Calculated properties

With PET-MAD-S 1.6 (machine-learned potential), we obtain for the (10-11) surface of hexagonal diamond Si in P63/mmc (4.4 Å film, hydrogen-capped) an E_surf with the bulk solid and H2 molecules as reference states of 0.384 J m⁻². Calculations on the (110) surface of SnGe2 in Imma (4.0 Å film, hydrogen-capped) with vdW-DF3-opt2 (remark: doubtful: it includes the strain energy of another functional's geometry) yield an E_surf with the bulk solid and H2 molecules as reference states of 0.498 J m⁻². Calculations on the Ge5Si(010) surface in #11 (6.0 Å slab, dangling bonds saturated with H) with SCAN (remark: doubtful: it includes the strain energy of another functional's geometry) yield an E_surf with the bulk solid and H2 molecules as reference states of 0.320 J m⁻². With PBEsol, we obtain for the ordered Sn0.25Ge0.75(100) surface in #5 (10.4 Å slab, dangling bonds saturated with H) an E_surf with the bulk solid and H2 molecules as reference states of 0.369 J m⁻². Calculations on the (10-10) surface of SnGe in P63mc (7.5 Å film, hydrogen-capped) with MACE-MPA-0 (machine-learned potential) yield an E_surf with the bulk solid and H2 molecules as reference states of 0.336 J m⁻². Calculations on the ordered Si0.5Sn0.5(110) surface in #199 (10.1 Å slab, dangling bonds saturated with H) with HSE06 (remark: doubtful: it includes the strain energy of another functional's geometry) yield an E_surf with the bulk solid and H2 molecules as reference states of 0.242 J m⁻². Calculations on the GeSi5(0001) surface in #155 (12.7 Å slab, dangling bonds saturated with H) with SevenNet-l3i5 (machine-learned potential) yield an E_surf with the bulk solid and H2 molecules as reference states of 0.157 J m⁻².